Within r²SCAN, Al3 Ga1 Mn1 [Imma] (antiferromagnetic order between adjacent (110) planes) is found to have a computed Eg of 0.0 eV. Ca1 Sr4 Zn1 [P4/mmm] (under biaxial strain of -1.2% in the (001) plane) was studied in HSE, where its computed Eg equals 0.0 eV. As1 Ca1 Cu1 La1 P1 [Cm] was studied in GGA-PBEsol (remark: doubtful: the gap is so narrow that the bands may be crossed or inverted), where its computed Eg equals 0.0 eV. Within HSE06+D3(BJ), Br [C2/m] (6 GPa) is found to have a computed Eg of 0.6 eV. Cu1 F6 Ga1 K1 [C2] was studied in PBEsol+U, where its computed Eg equals 2.6 eV. Within r2SCAN+D4, C₁₅H₇Cl₂N₄O₂ [P2₁/c] (0.5 GPa) is found to have a computed Eg of 0.3 eV. Within r2SCAN+D3(BJ), VW3S2Se6 [P-6m2] is found to have a computed Eg of 0.2 eV. Within HSE06+D3(BJ), C₆H₄ClNO₂ [P1] is found to have a computed Eg of 4.4 eV. Ag2 Bi1 Cl6 Na1 [R3] (6 GPa) was studied in GW (G₀W₀@HSE06), where its computed Eg equals 5.0 eV. In experiments on AlPO4 (phase not stated), the optical gap is 8.1 eV. beta-berlinite (AlPO₄) was studied in r2SCAN+rVV10, where its computed Eg equals 6.1 eV. When Sr2IrO4 (I41/acd) is measured, the band gap is 0.62 eV (charge gap, approximate). Sr2IrO4 [I4/mmm] was studied in HSE, where its computed Eg equals 0.0 eV. Experiment gives unstrained LuVO4 (I41/amd) a band gap of 3.8 eV (single crystal). zircon-type LuVO₄ [I4₁/amd] (under biaxial strain of +3% in the (001) plane) was studied in HSE12s, where its computed Eg equals 4.9 eV. F6 In1 Sb1 [R3̄] was studied in HSE (remark: doubtful: it relaxed to a cell whose proportions differ from the given one's by over 8%), where its computed Eg equals 4.2 eV. Au1 Ni8 Pt1 V2 [P4̄m2] was studied in r²SCAN, where its computed Eg equals 0.0 eV. Sb2 Sn2 Sr1 [R3̄m] was studied in rev-vdW-DF2, where its computed Eg equals 0.0 eV. An isolated sheet of S2 Sn1 was studied in GGA-PBEsol, where its computed Eg equals 1.5 eV.